Relaxed structures from a DFT study of a C vacancy near the interface of SiO2 on 4H-SiC(11-20)

They can include metastable forms and reference structures, such as a clean host or a free molecule. Learned potentials proposed many of the starting structures, and made any amorphous part.

A periodic cell (C79H4O57Si106, charge +2), relaxed in r2SCAN:
246
Lattice="10.6618 0 0 0 10.0772 0 0.455 0.5969 26.1351" pbc="T T T"
C 8.104 2.124 0.519
Si 2.802 0.169 0.613
C 2.824 2.09 0.587
C 6.419 9.529 0.607
Si 8.119 0.223 0.701
Si 4.572 5.2 0.712
C 4.551 7.089 0.66
C 10.048 7.233 0.738
Si 6.342 7.635 0.654
Si 1.021 2.647 0.764
Si 6.331 2.735 0.759
C 0.933 4.543 0.777
C 6.336 4.606 0.811
Si 9.921 5.365 0.774
C 1.085 9.526 0.752
Si 1.173 7.682 0.881
Si 5.447 0.163 2.149
Si 9.021 2.742 2.124
Si 0.123 0.186 2.213
Si 3.698 2.682 2.177
C 3.684 4.565 2.241
C 7.268 7.12 2.222
Si 3.717 7.726 2.243
Si 9.044 7.784 2.223
C 3.674 9.629 2.195
C 9.012 9.671 2.226
C 0.119 2.069 2.263
C 5.462 2.051 2.257
C 9.026 4.633 2.266
Si 1.911 5.176 2.28
Si 7.248 5.236 2.297
C 1.981 7.046 2.372
Si 2.799 0.181 3.736
Si 8.126 0.209 3.747
C 2.794 2.073 3.743
C 8.133 2.102 3.721
C 6.356 9.629 3.724
Si 1.012 2.694 3.786
Si 6.351 2.695 3.773
C 1.016 4.575 3.819
C 6.348 4.585 3.814
Si 4.577 5.212 3.774
Si 9.909 5.226 3.796
C 4.609 7.112 3.781
C 9.912 7.128 3.785
Si 1.032 7.734 3.813
Si 6.377 7.746 3.755
C 1.026 9.623 3.763
Si 0.131 0.183 5.295
Si 5.464 0.181 5.272
C 0.128 2.073 5.329
C 5.463 2.074 5.319
Si 3.685 2.697 5.284
Si 9.016 2.707 5.281
C 3.686 4.588 5.325
C 9.017 4.594 5.334
Si 1.911 5.216 5.33
Si 7.241 5.221 5.326
C 7.249 7.118 5.316
Si 3.694 7.739 5.299
Si 9.02 7.748 5.306
C 3.688 9.626 5.294
C 9.012 9.639 5.301
C 1.919 7.112 5.351
Si 2.795 0.185 6.819
Si 8.127 0.188 6.829
C 2.795 2.078 6.842
C 8.126 2.081 6.842
Si 6.35 2.7 6.845
Si 6.359 7.744 6.836
C 6.35 9.63 6.835
Si 1.016 2.701 6.854
C 1.02 4.589 6.878
C 6.351 4.59 6.873
Si 4.578 5.216 6.85
Si 9.907 5.222 6.854
C 4.584 7.113 6.858
C 9.909 7.12 6.861
Si 1.021 7.743 6.853
C 1.019 9.63 6.852
C 5.458 2.078 8.403
C 10.787 2.08 8.413
Si 3.683 2.701 8.37
Si 9.011 2.703 8.378
C 3.687 4.591 8.409
C 9.018 4.592 8.401
Si 1.908 5.216 8.399
Si 7.244 5.22 8.39
C 1.911 7.116 8.405
C 7.244 7.117 8.395
Si 3.676 7.747 8.354
Si 9.019 7.746 8.379
C 3.684 9.63 8.381
C 9.013 9.632 8.387
Si 5.463 10.264 8.363
Si 10.786 10.267 8.375
C 2.788 2.085 9.923
C 8.119 2.079 9.935
Si 6.346 2.698 9.934
C 6.355 4.59 9.948
Si 4.585 5.204 9.932
Si 9.905 5.215 9.926
C 4.598 7.103 9.941
C 9.905 7.114 9.94
Si 1.008 7.752 9.905
Si 6.371 7.756 9.909
C 1.011 9.637 9.934
C 6.348 9.634 9.923
Si 2.777 10.274 9.887
Si 8.129 10.264 9.914
Si 1.002 2.702 9.951
C 1.023 4.59 9.956
Si 3.593 7.81 11.276
Si 5.461 10.271 11.444
C 5.445 2.08 11.499
C 10.77 2.088 11.525
Si 3.668 2.678 11.458
Si 8.999 2.702 11.468
C 3.695 4.602 11.499
C 9.023 4.593 11.474
Si 1.911 5.207 11.485
Si 7.247 5.208 11.47
C 1.921 7.109 11.467
C 7.238 7.11 11.468
Si 9.057 7.752 11.479
C 3.686 9.628 11.462
C 9.007 9.633 11.467
Si 10.784 10.271 11.473
C 2.738 2.034 12.941
C 8.08 2.065 13.015
C 6.362 4.605 13.043
Si 9.944 5.231 12.989
C 9.956 7.119 13.022
Si 1.069 7.752 13.018
Si 6.52 7.817 12.996
C 1.001 9.622 13.009
C 6.316 9.649 12.995
Si 2.756 10.233 12.992
Si 8.122 10.249 13.006
Si 1.01 2.722 13.077
Si 6.323 2.683 13.06
C 1.077 4.618 13.06
Si 4.564 5.037 13.081
Si 3.937 7.592 14.281
C 3.764 9.476 14.426
Si 3.561 2.557 14.482
Si 8.979 2.734 14.473
C 9.037 4.615 14.498
Si 7.296 5.291 14.529
C 2.133 7.169 14.475
C 7.272 7.158 14.524
C 9.005 9.567 14.499
Si 10.726 10.219 14.532
C 5.354 2.029 14.596
C 10.726 2.038 14.61
Si 1.98 5.306 14.609
Si 9.051 7.714 14.56
Si 5.468 10.215 14.597
C 3.713 4.47 14.651
H 8.521 9.952 15.406
O 4.793 7.194 15.639
H 2.859 2.054 15.678
O 0.954 5.077 15.837
O 0.653 9.433 15.833
O 3.167 9.388 15.753
O 6.186 9.441 15.848
O 5.473 2.669 15.908
O 6.438 4.99 15.876
O 9.698 6.928 15.879
O 8.447 2.339 15.981
O 0.333 2.44 16.012
Si 10.008 5.312 15.953
Si 6.298 7.801 16.006
Si 1.863 8.359 15.95
Si 5 4.26 16.06
Si 9.674 2.796 16.983
O 9.592 4.421 17.241
O 1.716 7.556 17.318
O 6.921 7.442 17.442
O 4.359 4.615 17.468
O 9.666 2.045 18.364
Si 1.75 7.754 18.941
Si 7.163 8.089 18.948
Si 4.563 4.261 19.041
O 8.612 8.823 18.959
O 5.862 9.034 19.133
O 3.321 8.031 19.19
O 3.963 2.809 19.296
O 0.623 8.863 19.302
O 6.139 4.268 19.357
O 3.734 10.423 19.613
O 1.426 6.431 19.816
Si 9.315 2.073 19.949
O 3.788 5.329 19.936
Si 4.415 9.009 19.86
Si 9.842 9.158 19.994
O 7.765 2.406 20.19
O 7.183 7.046 20.165
Si 3.294 1.72 20.261
O 1.699 1.944 20.26
O 9.701 0.611 20.456
Si 6.882 3.662 20.672
O 10.171 3.173 20.752
Si 2.478 5.682 20.816
Si 0.998 2.946 21.322
O 7.743 4.837 21.347
O 1.767 4.364 21.393
O 9.733 8.351 21.377
O 4.605 8.618 21.409
Si 7.173 6.319 21.619
O 3.711 1.758 21.815
O 5.785 3.234 21.751
O 3.007 6.606 22.038
O 5.653 6.329 22.187
Si 4.41 7.349 22.397
Si 4.995 2.189 22.678
O 1.018 2.279 22.805
O 8.111 6.985 22.751
Si 8.997 8.335 22.815
O 5.907 0.909 22.98
O 8.008 9.573 23.116
Si 7.203 0.652 23.911
O 8.079 2.024 23.923
O 4.417 7.893 23.913
O 4.536 2.888 24.047
O 10.044 3.775 24.045
O 10.143 8.274 23.963
Si 0.859 3.128 24.169
O 2.223 4.021 24.344
O 7.589 4.562 24.433
Si 8.644 3.305 24.733
Si 3.64 3.67 25.119
Si 3.964 8.359 25.377
Si 10.307 8.985 25.396
O 6.48 10.466 25.373
O 4.318 5.1 25.531
Si 7.769 5.801 25.495
O 7.45 7.425 25.465
O 0.973 9.96 25.526
O 3.876 9.998 25.482
O 9.153 10.119 25.521
O 0.755 2.456 25.645
H 6.011 2.881 25.74
O 9.378 5.656 25.677
O 2.477 7.748 25.707
H 1.916 5.536 26.041

A periodic cell (C79H4O57Si106, charge +3, net moment 1 μB), relaxed in r2SCAN:
246
Lattice="10.6618 0 0 0 10.0772 0 0.455 0.5969 26.1351" pbc="T T T"
C 8.104 2.128 0.516
Si 2.838 0.201 0.599
C 2.831 2.105 0.581
C 6.431 9.527 0.594
Si 8.121 0.237 0.704
Si 1.024 2.64 0.746
Si 4.573 5.202 0.703
C 4.548 7.093 0.651
C 10.035 7.228 0.742
Si 6.343 7.635 0.651
C 1.076 9.572 0.704
Si 6.329 2.738 0.751
C 0.929 4.542 0.77
C 6.336 4.61 0.802
Si 9.908 5.34 0.778
Si 1.151 7.608 0.879
Si 5.456 0.167 2.147
Si 9.012 2.731 2.122
C 0.127 2.05 2.247
Si 3.701 2.688 2.179
C 3.684 4.575 2.235
C 7.262 7.114 2.221
Si 3.728 7.732 2.238
Si 9.026 7.777 2.244
C 3.674 9.633 2.183
C 9.006 9.662 2.23
Si 0.1 0.166 2.262
C 5.464 2.055 2.251
C 9.025 4.623 2.266
Si 1.909 5.166 2.277
Si 7.241 5.229 2.297
C 1.981 7.064 2.37
Si 2.806 0.185 3.739
C 2.798 2.075 3.739
C 8.135 2.097 3.718
C 6.353 9.627 3.72
Si 8.119 0.208 3.762
Si 1.019 2.687 3.788
Si 6.35 2.695 3.775
C 1.015 4.575 3.812
C 6.347 4.584 3.811
Si 4.577 5.214 3.778
Si 9.905 5.219 3.803
C 4.604 7.114 3.776
C 9.91 7.123 3.784
Si 1.027 7.73 3.83
Si 6.374 7.743 3.762
C 1.029 9.618 3.767
Si 0.129 0.184 5.31
Si 5.464 0.181 5.279
C 0.13 2.072 5.324
C 5.465 2.072 5.316
Si 3.688 2.697 5.29
Si 9.016 2.706 5.287
C 3.687 4.588 5.322
C 9.016 4.592 5.333
Si 1.913 5.212 5.337
Si 7.239 5.219 5.331
C 1.919 7.109 5.35
C 7.247 7.116 5.314
Si 3.695 7.739 5.305
Si 9.017 7.745 5.317
C 3.687 9.626 5.29
C 9.011 9.636 5.302
Si 2.796 0.185 6.826
Si 8.126 0.187 6.839
C 2.797 2.078 6.84
C 8.127 2.079 6.841
Si 6.358 7.743 6.843
C 6.349 9.629 6.834
Si 1.018 2.7 6.86
Si 6.351 2.7 6.851
C 1.02 4.587 6.875
C 6.351 4.589 6.872
Si 4.578 5.215 6.856
Si 9.906 5.22 6.861
C 4.582 7.113 6.856
C 9.908 7.118 6.86
Si 1.02 7.741 6.861
C 1.02 9.629 6.852
C 5.459 2.078 8.402
C 10.789 2.079 8.411
Si 3.684 2.701 8.376
Si 9.012 2.703 8.384
C 3.687 4.591 8.409
C 9.018 4.591 8.401
Si 1.908 5.215 8.405
Si 7.244 5.219 8.396
C 1.91 7.115 8.405
C 7.243 7.117 8.395
Si 3.677 7.746 8.362
Si 9.018 7.745 8.386
C 3.684 9.629 8.381
C 9.013 9.631 8.387
Si 5.463 10.264 8.37
Si 10.786 10.266 8.383
C 2.789 2.083 9.922
C 8.12 2.079 9.935
Si 6.347 2.698 9.939
C 6.355 4.59 9.948
Si 4.585 5.205 9.937
Si 9.905 5.215 9.931
C 4.597 7.104 9.941
C 9.905 7.114 9.94
Si 1.009 7.751 9.912
Si 6.369 7.755 9.914
C 1.012 9.636 9.934
C 6.347 9.634 9.923
Si 2.779 10.272 9.894
Si 8.128 10.264 9.92
Si 1.003 2.702 9.956
C 1.023 4.59 9.955
Si 3.599 7.805 11.292
Si 5.46 10.272 11.449
C 5.445 2.081 11.499
C 10.77 2.088 11.525
Si 3.668 2.678 11.461
Si 8.999 2.703 11.471
C 3.694 4.601 11.498
C 9.023 4.593 11.475
Si 1.91 5.207 11.49
Si 7.247 5.208 11.474
C 1.921 7.109 11.468
C 7.238 7.11 11.468
Si 9.057 7.752 11.483
C 3.686 9.627 11.464
C 9.007 9.633 11.468
Si 10.784 10.271 11.478
C 2.738 2.035 12.941
C 8.08 2.066 13.015
C 6.361 4.606 13.044
Si 9.943 5.232 12.993
C 9.955 7.12 13.023
Si 1.067 7.753 13.02
Si 6.521 7.819 12.998
C 1 9.623 13.01
C 6.315 9.65 12.997
Si 2.755 10.236 12.996
Si 8.121 10.25 13.01
Si 1.01 2.723 13.08
Si 6.323 2.684 13.064
C 1.076 4.619 13.061
Si 4.564 5.034 13.082
Si 3.931 7.599 14.286
C 3.762 9.48 14.429
Si 3.56 2.559 14.485
Si 8.979 2.735 14.474
C 9.037 4.616 14.5
Si 7.296 5.292 14.532
C 2.13 7.171 14.476
C 7.27 7.159 14.524
C 9.004 9.568 14.501
Si 10.724 10.22 14.536
C 5.354 2.031 14.598
C 10.726 2.039 14.611
Si 1.979 5.308 14.613
Si 9.05 7.715 14.563
Si 5.468 10.217 14.601
C 3.712 4.473 14.651
H 8.519 9.953 15.407
O 4.792 7.193 15.637
H 2.855 2.057 15.679
O 0.953 5.078 15.839
O 0.651 9.435 15.836
O 3.166 9.389 15.756
O 5.47 2.672 15.909
O 6.438 4.993 15.878
O 9.696 6.929 15.881
O 6.185 9.442 15.85
O 8.445 2.339 15.981
O 0.333 2.442 16.013
Si 10.007 5.313 15.956
Si 6.296 7.802 16.007
Si 1.861 8.362 15.952
Si 4.999 4.263 16.06
Si 9.673 2.796 16.982
O 9.591 4.42 17.244
O 1.717 7.556 17.318
O 6.918 7.444 17.445
O 4.358 4.621 17.468
O 9.662 2.041 18.362
Si 1.755 7.751 18.938
Si 7.164 8.096 18.945
Si 4.566 4.257 19.035
O 8.617 8.823 18.96
O 5.865 9.044 19.135
O 3.332 8.008 19.192
O 3.996 2.789 19.282
O 0.635 8.866 19.305
O 6.141 4.283 19.36
O 3.705 10.406 19.611
O 1.423 6.431 19.817
Si 9.31 2.071 19.944
O 3.778 5.301 19.948
Si 4.414 9.005 19.852
Si 9.851 9.162 19.985
Si 3.294 1.719 20.24
O 1.704 1.971 20.24
O 7.76 2.403 20.194
O 7.184 7.059 20.17
O 9.703 0.612 20.46
Si 6.885 3.667 20.666
O 10.161 3.173 20.753
Si 2.47 5.68 20.815
Si 0.993 2.955 21.307
O 7.747 4.839 21.35
O 1.746 4.378 21.416
O 9.745 8.356 21.377
O 4.609 8.621 21.406
Si 7.175 6.32 21.613
O 3.707 1.761 21.8
O 5.791 3.242 21.755
O 3.008 6.605 22.038
O 5.659 6.331 22.195
Si 4.411 7.347 22.382
Si 4.99 2.192 22.657
O 1.018 2.278 22.794
O 8.114 6.986 22.755
Si 8.999 8.333 22.799
O 5.899 0.907 22.968
O 8.024 9.574 23.135
Si 7.193 0.657 23.891
O 8.079 2.021 23.922
O 4.41 7.893 23.906
O 4.531 2.877 24.041
O 10.149 8.27 23.965
Si 0.863 3.134 24.147
O 10.048 3.781 24.053
O 2.22 4.033 24.345
O 7.591 4.563 24.429
Si 8.643 3.306 24.72
Si 3.645 3.68 25.098
Si 3.974 8.362 25.364
Si 10.263 8.943 25.404
O 6.488 10.461 25.363
O 4.317 5.108 25.522
Si 7.767 5.805 25.483
O 7.462 7.435 25.465
O 3.865 10.002 25.472
O 9.217 10.159 25.532
O 0.773 2.438 25.623
O 1.002 9.935 25.576
H 6.013 2.879 25.73
O 9.378 5.672 25.669
O 2.465 7.771 25.696
H 1.907 5.523 26.026

A periodic cell (C79H4O57Si106, charge +3, net moment 1 μB), relaxed in r2SCAN:
246
Lattice="10.6618 0 0 0 10.0772 0 0.455 0.5969 26.1351" pbc="T T T"
C 8.09 2.131 0.508
Si 2.825 0.209 0.597
C 2.818 2.112 0.572
C 4.534 7.099 0.645
Si 6.33 7.637 0.649
C 6.419 9.529 0.592
Si 8.107 0.239 0.703
Si 1.01 2.647 0.738
Si 6.314 2.741 0.747
Si 4.559 5.207 0.698
C 10.025 7.233 0.744
C 1.068 9.575 0.708
C 0.916 4.547 0.761
C 6.322 4.613 0.797
Si 9.895 5.347 0.774
Si 1.142 7.619 0.877
Si 5.439 0.17 2.142
Si 8.996 2.735 2.117
C 0.111 2.056 2.236
C 5.447 2.058 2.244
Si 3.685 2.693 2.174
C 3.669 4.58 2.227
C 7.246 7.117 2.217
Si 3.712 7.736 2.234
Si 9.01 7.78 2.242
C 3.658 9.637 2.176
C 8.992 9.666 2.223
Si 0.086 0.172 2.258
C 9.009 4.627 2.258
Si 1.893 5.17 2.271
Si 7.225 5.232 2.294
C 1.967 7.066 2.364
Si 2.787 0.189 3.732
C 2.78 2.08 3.729
C 8.116 2.1 3.708
C 6.334 9.629 3.713
Si 8.1 0.211 3.755
Si 1 2.692 3.779
Si 6.331 2.698 3.77
C 0.996 4.579 3.802
C 6.328 4.586 3.805
Si 4.558 5.219 3.775
Si 9.886 5.222 3.798
C 4.586 7.118 3.769
C 9.89 7.126 3.778
Si 1.007 7.733 3.821
Si 6.354 7.745 3.759
C 1.01 9.621 3.757
Si 0.106 0.187 5.299
Si 5.44 0.183 5.273
C 0.108 2.075 5.311
C 5.444 2.074 5.309
Si 3.668 2.703 5.284
Si 8.995 2.708 5.279
C 3.667 4.593 5.317
C 8.994 4.592 5.324
Si 1.892 5.217 5.329
Si 7.217 5.221 5.33
C 1.895 7.112 5.335
C 7.221 7.118 5.312
Si 3.671 7.742 5.3
Si 8.991 7.746 5.31
C 3.664 9.63 5.277
C 8.988 9.637 5.291
Si 2.773 0.189 6.814
Si 8.097 0.186 6.829
C 2.776 2.085 6.831
C 8.103 2.078 6.83
Si 0.997 2.704 6.848
Si 6.327 2.7 6.846
C 4.549 7.121 6.848
C 9.877 7.117 6.849
Si 0.993 7.743 6.845
Si 6.321 7.742 6.842
C 0.994 9.632 6.833
C 6.323 9.629 6.827
C 0.999 4.59 6.863
C 6.328 4.589 6.868
Si 4.556 5.227 6.855
Si 9.884 5.22 6.853
Si 10.754 0.19 8.361
C 5.438 2.076 8.398
C 10.765 2.08 8.393
Si 3.664 2.721 8.367
Si 8.99 2.697 8.373
C 3.673 4.607 8.411
C 8.993 4.583 8.391
Si 1.89 5.224 8.391
Si 7.218 5.215 8.396
C 1.876 7.119 8.376
C 7.194 7.11 8.398
Si 3.649 7.75 8.371
Si 8.965 7.738 8.368
C 3.653 9.639 8.361
C 8.98 9.626 8.371
Si 5.433 10.259 8.365
Si 2.747 0.239 9.861
C 2.767 2.126 9.906
C 8.102 2.062 9.928
Si 0.986 2.711 9.934
Si 6.328 2.686 9.935
C 1.008 4.589 9.939
Si 9.887 5.208 9.914
C 4.54 7.125 9.947
C 9.839 7.103 9.902
Si 0.94 7.746 9.863
Si 6.314 7.734 9.934
C 0.978 9.642 9.895
C 6.322 9.617 9.923
Si 8.098 10.246 9.908
C 6.335 4.578 9.952
Si 4.567 5.232 9.953
Si 3.502 7.851 11.33
C 1.792 7.109 11.364
Si 9.005 7.719 11.448
C 3.622 9.714 11.38
Si 5.417 10.242 11.438
Si 10.763 10.254 11.438
C 5.442 2.058 11.503
C 10.763 2.07 11.506
Si 3.665 2.697 11.458
Si 8.993 2.668 11.461
C 3.716 4.638 11.546
C 9.021 4.559 11.466
Si 1.901 5.224 11.465
Si 7.247 5.161 11.477
C 7.204 7.062 11.5
C 8.986 9.599 11.453
C 2.732 2.041 12.94
Si 1.005 7.72 12.931
Si 2.736 10.258 12.946
C 8.095 1.994 13.019
C 1.072 4.595 13.035
Si 9.941 5.191 12.975
C 9.921 7.079 12.981
C 6.298 9.545 13.004
C 0.988 9.6 12.964
Si 8.112 10.184 12.998
Si 6.349 2.618 13.057
Si 1.005 2.707 13.056
C 6.428 4.504 13.073
Si 4.663 4.996 13.14
Si 6.498 7.687 13.067
O 5.039 6.705 13.598
Si 3.664 7.727 13.591
C 2.116 7.132 14.38
C 3.773 9.387 14.411
Si 3.559 2.519 14.49
Si 8.998 2.679 14.469
C 9.072 4.567 14.517
Si 9.163 7.672 14.549
C 9.041 9.524 14.504
Si 10.766 10.19 14.502
C 5.361 1.969 14.592
C 10.744 2.002 14.598
C 3.735 4.416 14.65
Si 7.334 5.223 14.57
Si 2.015 5.267 14.553
C 7.392 7.115 14.578
Si 5.444 10.151 14.56
H 8.597 9.947 15.416
H 2.882 1.977 15.683
O 1.033 5.03 15.819
O 3.277 9.223 15.766
O 0.747 9.401 15.774
O 5.547 2.646 15.88
O 6.381 5.06 15.89
Si 10.091 5.258 15.944
O 9.817 6.887 15.862
Si 1.922 8.28 15.894
O 6.142 9.365 15.878
O 8.473 2.299 15.989
O 0.362 2.398 16.003
Si 5 4.208 16.054
Si 6.824 7.94 16.069
Si 9.712 2.756 16.978
O 9.659 4.383 17.24
O 1.737 7.51 17.286
O 4.384 4.581 17.472
O 7.196 7.478 17.519
O 9.679 2.002 18.362
Si 1.805 7.738 18.9
Si 4.619 4.248 19.043
O 3.382 8.02 19.13
Si 7.276 8.143 19.063
O 8.686 8.921 19.052
O 5.918 9.006 19.116
O 4.02 2.801 19.316
O 0.704 8.865 19.309
O 6.2 4.253 19.353
O 3.789 10.413 19.601
O 1.492 6.425 19.797
Si 4.457 8.993 19.832
O 3.868 5.336 19.938
Si 9.374 2.085 19.953
Si 9.962 9.209 20.046
O 1.739 1.94 20.237
O 7.821 2.387 20.231
O 7.275 7.071 20.235
Si 3.331 1.704 20.251
O 9.833 0.659 20.519
O 10.229 3.228 20.697
Si 6.922 3.644 20.68
Si 2.541 5.679 20.796
Si 1.043 2.959 21.285
O 1.842 4.357 21.377
O 7.772 4.82 21.374
O 9.82 8.373 21.411
O 4.653 8.597 21.379
O 5.803 3.223 21.743
Si 7.227 6.302 21.669
O 3.723 1.735 21.813
O 3.053 6.601 22.03
O 5.709 6.342 22.235
Si 4.447 7.35 22.39
Si 5.005 2.182 22.666
O 1.021 2.298 22.775
O 8.19 6.968 22.782
Si 9.042 8.337 22.82
O 5.917 0.899 22.964
O 8.039 9.563 23.125
Si 7.211 0.649 23.893
O 8.086 2.021 23.913
O 4.411 7.92 23.9
O 4.536 2.886 24.034
O 10.04 3.787 24.039
O 10.182 8.28 23.982
Si 0.857 3.145 24.136
O 2.219 4.038 24.329
O 7.582 4.565 24.423
Si 8.639 3.309 24.719
Si 3.639 3.684 25.093
Si 3.964 8.375 25.363
Si 10.261 8.956 25.421
O 6.487 10.458 25.355
O 4.309 5.115 25.512
Si 7.755 5.807 25.482
O 7.447 7.437 25.459
O 3.855 10.015 25.467
O 9.198 10.16 25.526
O 0.764 2.448 25.609
O 0.988 9.954 25.577
H 6.003 2.881 25.723
O 9.367 5.676 25.662
O 2.454 7.785 25.687
H 1.893 5.531 26.018

A periodic cell (C79H4O57Si106, charge +4), relaxed in r2SCAN:
246
Lattice="10.6618 0 0 0 10.0772 0 0.455 0.5969 26.1351" pbc="T T T"
C 8.092 2.138 0.513
Si 2.81 0.201 0.593
C 2.815 2.109 0.576
C 4.537 7.098 0.65
Si 6.329 7.627 0.642
C 6.411 9.536 0.579
Si 8.125 0.248 0.698
Si 1.008 2.654 0.736
Si 6.316 2.744 0.738
Si 4.556 5.207 0.691
C 10.034 7.237 0.736
C 1.068 9.547 0.723
C 0.921 4.552 0.768
C 6.323 4.615 0.794
Si 9.902 5.362 0.762
Si 1.154 7.656 0.883
Si 9.003 2.742 2.115
Si 0.108 0.187 2.244
Si 5.444 0.177 2.15
C 0.114 2.07 2.25
C 5.453 2.06 2.249
Si 3.682 2.692 2.165
C 3.677 4.577 2.233
C 7.263 7.123 2.215
Si 3.719 7.73 2.233
Si 9.033 7.783 2.231
C 3.664 9.634 2.18
C 9.006 9.674 2.226
C 9.02 4.635 2.259
Si 1.894 5.177 2.272
Si 7.23 5.234 2.284
C 1.979 7.058 2.373
Si 2.807 0.188 3.746
C 2.793 2.078 3.739
C 8.13 2.103 3.716
C 6.35 9.63 3.71
Si 8.122 0.214 3.761
Si 1.009 2.696 3.781
Si 6.342 2.7 3.768
C 1.013 4.578 3.814
C 6.345 4.588 3.806
Si 4.566 5.216 3.772
Si 9.899 5.226 3.796
C 4.604 7.114 3.774
C 9.91 7.128 3.78
Si 1.032 7.732 3.828
Si 6.373 7.743 3.759
C 1.028 9.623 3.757
Si 0.133 0.187 5.314
Si 5.465 0.182 5.286
C 0.129 2.072 5.325
C 5.465 2.072 5.315
Si 3.684 2.701 5.286
Si 9.014 2.711 5.284
C 3.688 4.588 5.321
C 9.017 4.594 5.331
Si 1.911 5.216 5.335
Si 7.237 5.222 5.328
C 7.248 7.118 5.311
Si 3.698 7.737 5.309
Si 9.021 7.745 5.317
C 3.691 9.625 5.292
C 9.014 9.636 5.296
C 1.921 7.111 5.351
Si 2.802 0.184 6.835
Si 8.132 0.187 6.846
C 2.801 2.076 6.84
C 8.132 2.077 6.84
Si 6.354 2.702 6.849
Si 6.363 7.741 6.847
C 1.024 9.628 6.849
C 6.356 9.627 6.831
Si 1.021 2.703 6.86
C 1.025 4.588 6.876
C 6.356 4.588 6.87
Si 4.579 5.216 6.857
Si 9.909 5.222 6.861
C 4.586 7.112 6.857
C 9.911 7.118 6.859
Si 1.026 7.74 6.866
C 5.465 2.075 8.4
C 10.795 2.077 8.411
Si 3.689 2.702 8.376
Si 9.019 2.705 8.385
C 3.693 4.589 8.409
C 9.024 4.59 8.4
Si 1.913 5.216 8.408
Si 7.249 5.219 8.398
C 1.916 7.114 8.407
C 7.249 7.115 8.395
Si 3.684 7.743 8.37
Si 9.024 7.742 8.391
C 3.691 9.626 8.383
C 9.02 9.629 8.387
Si 5.469 10.262 8.376
Si 10.793 10.265 8.39
C 2.796 2.08 9.922
C 8.127 2.076 9.934
Si 6.355 2.699 9.939
C 6.362 4.588 9.947
Si 4.591 5.204 9.94
Si 9.912 5.214 9.934
C 4.603 7.102 9.943
C 9.912 7.112 9.941
Si 1.018 7.749 9.918
Si 6.376 7.752 9.919
C 1.019 9.634 9.935
C 6.355 9.632 9.924
Si 2.787 10.268 9.902
Si 8.135 10.262 9.926
Si 1.011 2.702 9.958
C 1.03 4.588 9.956
Si 3.611 7.799 11.306
C 5.452 2.078 11.498
C 10.778 2.087 11.526
Si 3.675 2.678 11.461
Si 9.008 2.704 11.473
C 3.701 4.598 11.498
C 9.03 4.591 11.475
Si 1.917 5.206 11.494
Si 7.255 5.208 11.477
C 1.929 7.107 11.471
C 7.245 7.109 11.469
Si 9.064 7.75 11.487
C 3.694 9.624 11.468
C 9.015 9.632 11.47
Si 5.467 10.269 11.455
Si 10.791 10.269 11.483
C 2.747 2.033 12.943
C 8.087 2.064 13.017
C 6.369 4.603 13.044
Si 9.951 5.231 12.997
C 9.962 7.119 13.025
Si 1.074 7.75 13.025
Si 6.53 7.816 13.003
C 1.008 9.621 13.012
C 6.323 9.648 13
Si 2.763 10.234 13.001
Si 8.128 10.248 13.015
Si 1.016 2.724 13.083
Si 6.33 2.685 13.061
C 1.083 4.618 13.063
Si 4.571 5.032 13.083
Si 3.933 7.6 14.298
C 3.767 9.483 14.438
Si 3.564 2.562 14.488
Si 8.986 2.736 14.478
C 9.045 4.615 14.502
Si 7.306 5.289 14.535
C 2.135 7.17 14.481
C 7.277 7.155 14.527
C 9.011 9.567 14.504
Si 10.733 10.218 14.54
C 5.363 2.027 14.608
C 10.734 2.036 14.615
Si 1.985 5.307 14.618
Si 9.058 7.712 14.569
Si 5.48 10.212 14.61
C 3.72 4.473 14.652
H 8.529 9.953 15.412
O 4.8 7.187 15.637
H 2.863 2.055 15.683
O 0.96 5.071 15.842
O 0.66 9.436 15.838
O 3.175 9.385 15.761
O 5.485 2.671 15.904
O 6.447 4.985 15.879
O 9.705 6.926 15.883
O 6.194 9.435 15.855
O 8.451 2.335 15.98
O 0.337 2.436 16.011
Si 10.015 5.31 15.964
Si 6.304 7.795 16.015
Si 1.864 8.359 15.963
Si 5.005 4.267 16.065
Si 9.676 2.791 16.988
O 9.595 4.414 17.246
O 1.717 7.548 17.323
O 6.923 7.43 17.449
O 4.359 4.617 17.469
O 9.666 2.03 18.363
Si 1.751 7.748 18.946
Si 4.561 4.258 19.041
Si 7.165 8.088 18.95
O 8.615 8.82 18.956
O 5.863 9.032 19.131
O 3.326 8.008 19.194
O 3.986 2.793 19.284
O 0.631 8.866 19.304
O 6.136 4.283 19.364
O 3.715 10.407 19.608
O 1.416 6.43 19.825
Si 9.308 2.064 19.945
O 3.774 5.307 19.947
Si 4.414 9.001 19.851
Si 9.847 9.159 19.983
Si 3.288 1.714 20.237
O 1.697 1.961 20.237
O 7.757 2.4 20.187
O 7.189 7.056 20.179
O 9.695 0.606 20.466
Si 6.884 3.662 20.665
O 10.157 3.169 20.752
Si 2.466 5.677 20.819
Si 0.99 2.949 21.302
O 1.748 4.369 21.415
O 7.744 4.831 21.357
O 9.736 8.344 21.371
O 4.608 8.618 21.407
Si 7.173 6.313 21.618
O 3.696 1.759 21.8
O 5.794 3.229 21.757
O 3.005 6.599 22.044
O 5.657 6.327 22.203
Si 4.409 7.344 22.379
Si 4.979 2.189 22.654
O 1.01 2.273 22.792
O 8.112 6.975 22.767
Si 8.997 8.323 22.794
O 5.88 0.9 22.983
O 8.015 9.564 23.129
Si 7.19 0.649 23.873
O 8.066 2.015 23.93
O 4.409 7.895 23.907
O 4.524 2.879 24.041
O 10.034 3.784 24.039
O 10.144 8.274 23.96
Si 0.849 3.133 24.139
O 2.204 4.035 24.344
O 7.571 4.561 24.424
Si 8.633 3.311 24.703
Si 3.629 3.684 25.086
Si 3.955 8.369 25.353
Si 10.279 8.962 25.39
O 6.491 10.443 25.365
O 4.304 5.11 25.517
Si 7.757 5.81 25.465
O 7.446 7.438 25.459
O 3.859 10.01 25.473
O 9.179 10.139 25.534
O 0.746 2.456 25.625
O 0.966 9.975 25.562
H 5.999 2.867 25.725
O 9.364 5.671 25.664
O 2.458 7.775 25.702
H 1.9 5.541 26.027
